DFT results

DFT-PBEsol run on GaSe, Te atom occupying a Se lattice site (site 1 of 3) in a sheet, site fraction 1/18 finished: ionisation energy = 5.47 eV
HSE03 run on monoclinic AsSbTe3 (C2/m, No. 12), free-standing 2D crystal, 2-layer-thick film finished: ionisation energy = 4.83 eV
HISS run on SiTe2, Sn atom occupying a Si lattice site in a sheet, site fraction 1/8 (remark: doubtful) finished: ionisation energy = 5.91 eV
HISS run on rhombohedral HInKSb(11-20) surface (R3m, No. 160), t_film = 9.1 Å finished: ionisation energy = 4.50 eV
DFT (r2SCAN) run on tetragonal MgSe4SiTl2(100) surface (I-42m, No. 121), t_film = 4.0 Å finished: ionisation energy = 5.88 eV
DFT-PBEsol run on orthorhombic ordered Cd0.8Hg0.2S0.8Te0.2(100) surface (Imm2, No. 44), t_film = 8.5 Å finished: ionisation energy = 5.32 eV
r²SCAN+D3(BJ)-ATM run on trigonal O6SnTi2(11-20) surface (P-31m, No. 162), t_film = 10.0 Å finished: ionisation energy = 7.79 eV
vdW-DF3-opt2 run on tetragonal InP(001) surface (P42/mnm, No. 136), t_film = 18.7 Å finished: ionisation energy = 5.30 eV [lab value: InP (F-43m): ionisation energy 5.75 eV]
hybrid DFT (HSE06) run on CdHgMgS3, (010) thin film, thickness ≈ 8 Å, indexed as {100} in the underlying tetragonal cell, Se substituted for the outermost S finished: ionisation energy = 6.08 eV
rVV10 run on GaBNP (C2/m), sheet, 3 layers finished: ionisation energy = 5.51 eV
rev-vdW-DF2 run on monoclinic BiGeSbTe4 (C2/m, No. 12), free-standing 2D crystal, 2-layer-thick film finished: ionisation energy = 4.88 eV
DFT-PBEsol run on trigonal ordered In0.5Al0.5As0.5Sb0.5(11-20) surface (P3m1, No. 156), t_film = 10.8 Å finished: ionisation energy = 4.85 eV
hybrid DFT (HSE06) run on ordered MoS0.5SeTe0.5, O atom occupying a S lattice site in a sheet, site fraction 1/6 (remark: doubtful) finished: ionisation energy = 5.80 eV
r²SCAN+D3(BJ) run on Hf2SnS4Se2 (Cm), sheet, 1 layer (remark: doubtful) finished: ionisation energy = 6.44 eV
HISS+SOC run on tetragonal AgFRaS(100) surface (P4/nmm, No. 129), t_film = 8.6 Å finished: ionisation energy = 4.89 eV
hybrid DFT (HSE06) run on trigonal BaO6Ta2(11-20) surface (P-31m, No. 162), t_film = 10.7 Å finished: ionisation energy = 8.22 eV
PBEsol+U run on cubic F6K2Ni(110) surface (Fm-3m, No. 225), t_film = 11.4 Å finished: ionisation energy = 8.35 eV
DFT-PBEsol run on orthorhombic F3Yb(010) surface, t_film = 10.1 Å (remark: 4f levels left out) finished: ionisation energy = 9.24 eV
DFT (r2SCAN) run on triclinic ClIRb(100) surface (P-1, No. 2), t_film = 13.7 Å finished: ionisation energy = 5.57 eV
hybrid DFT (HSE06) run on orthorhombic Al2As3Ga(100) surface (Cmc21, No. 36), t_film = 12.0 Å finished: ionisation energy = 5.72 eV
AM05 run on S2SnZn, In atom occupying a Zn lattice site in a sheet, site fraction 1/8 (remark: doubtful) finished: ionisation energy = 4.80 eV
rev-vdW-DF2 run on rhombohedral BiSiTe3 (R-3, No. 148), free-standing 2D crystal, 3-layer-thick film finished: ionisation energy = 5.19 eV
r²SCAN+D3(BJ) run on orthorhombic Fr2Se3(110) surface (Cmc21, No. 36), t_film = 13.0 Å finished: ionisation energy = 3.79 eV
revTPSS run on Pb5SSe2Te2 (C2/m), (010) surface, 8.8 Å film finished: ionisation energy = 4.70 eV
rVV10 run on triclinic PS4Sc (P-1, No. 2), free-standing 2D crystal, 2-layer-thick film finished: ionisation energy = 6.51 eV
SCAN+rVV10 run on gamma-InSe (R3m, No. 160), free-standing 2D crystal, 3-layer-thick film finished: ionisation energy = 5.73 eV
HSE12s run on KScSe2 (R3m), (11-20) surface, 17.7 Å film finished: ionisation energy = 4.89 eV
hybrid DFT (HSE06) run on orthorhombic CsNO3Os(010) surface (Pnma, No. 62), t_film = 3.6 Å finished: ionisation energy = 7.72 eV
TM run on rhombohedral ordered In0.5Ga0.5S0.5Te0.5 (R3m, No. 160), free-standing 2D crystal, 3-layer-thick film (remark: doubtful) finished: ionisation energy = 5.96 eV
DFT (r2SCAN) run on ε-In2S3(10-10) surface, t_film = 7.6 Å finished: ionisation energy = 6.63 eV
vdW-DF2 run on orthorhombic Bi2Ca2Cd(100) surface (Cmc21, No. 36), t_film = 4.7 Å finished: ionisation energy = 4.72 eV
hybrid DFT (HSE06) run on orthorhombic F5K2Ti(100) surface (Immm, No. 71), t_film = 9.9 Å finished: ionisation energy = 3.38 eV